Formula  Space group  Functional  Total magnetic moment per atom [μ_B/atom]
Ca1 Co1 Np1 O6  P3̄1c, No. 163  r²SCAN+U  0.00
YbMn2As2  P-3m1  r²SCAN  0.00
URbTeSe  R3m  r²SCAN+rVV10  0.75
InY$_{2}$La  I$\bar{4}$m2  r²SCAN  0.42
IrBa$_{3}$O$_{6}$  Fm$\bar{3}$m  r²SCAN  0.00
nickel selenate (NiSeO$_{4}$)  Cmcm  r²SCAN+U  0.00
Cr$_{2}$F$_{7}$  Imma  r²SCAN+U  0.00
ordered Ba$_{0.5}$Ca$_{0.5}$La  P4mm  r²SCAN  0.00